Computed values

When a trimethylgallium molecule adsorbed on the bare (100) surface of ZrN (0.73 intact molecules per nm²) is calculated with vdW-DF2, the shortest Ga-N bond length between adsorbate and surface is 2.19 Å.